{"formula": "bcc-W Σ3 (112)/[1-10] STGB", "case": "loaded normal to the GB at 0 K, lateral dimensions fixed, 20-site bicrystal, minimum width 2.7 Å, GB spacing 13 Å, 450 eV cutoff, strain relative to the clean bicrystal length, tension positive", "xc": "r²SCAN", "normal stress (at 18% strain) [GPa]": 45.5, "normal stress (at 21% strain) [GPa]": 47.8, "normal stress (at 24% strain) [GPa]": 49.4}
{"formula": "fcc-Cu Σ5 (310)/[001] STGB", "case": "loaded normal to the GB at 0 K, lateral dimensions fixed, 40-site bicrystal, minimum width 3.6 Å, GB spacing 12 Å, 520 eV cutoff, strain relative to the clean bicrystal length, tension positive", "xc": "r²SCAN", "normal stress (at 15.75% strain) [GPa]": 17.6}
{"formula": "fcc Al Σ9 (221)[1-10] symmetric tilt GB", "case": "loaded normal to the GB at 0 K, lateral dimensions fixed, 80-site bicrystal, minimum width 5.6 Å, GB spacing 14 Å, 450 eV cutoff, strain relative to the clean bicrystal length, tension positive", "xc": "RPBE", "remark": "not fully relaxed", "normal stress (at 21% strain) [GPa]": 5.2}
{"formula": "ideal fcc Ag crystal", "case": "tension normal to (111) at 0 K, lateral lattice fixed, no shear, smallest cell so no slip is possible, tensile stress positive", "xc": "r²SCAN", "normal stress (at 30% strain) [GPa]": 11.0}